DFT results

bond scission of adsorbed SiH₂Cl₂ that gives SiHCl₂* and H* on molybdenum (110) by harmonic transition-state theory on rev-vdW-DF2 (remark: this method missed its lab check on barriers; it probably has a faster way to split; further bonds break past the saddle) => log10(kf/s⁻¹) at 200 °C 13.0, log10(kf/s⁻¹) at 300 °C 13.0, log10(kf/s⁻¹) at 400 °C 13.0, log10(k_rev/s⁻¹) at 300 °C, per site at unit coverages 10.4, common logarithm of the reaction probability per molecule striking the surface from the gas at 300 °C 0.0
CH₃C(CH)C(CH₃)CHO* + O* -> CH₃C(C)C(CH₃)CHO* + OH* on Ru (101̄5) by harmonic transition-state theory on rev-vdW-DF2 (remark: this method missed its lab check on barriers) => 200 °C forward rate constant per site at unit coverages, log10(k/s⁻¹) 2.0, 300 °C forward rate constant per site at unit coverages, log10(k/s⁻¹) 4.0, 400 °C forward rate constant per site at unit coverages, log10(k/s⁻¹) 5.4, log10(k_rev/s⁻¹) at 300 °C, per site at unit coverages 0.6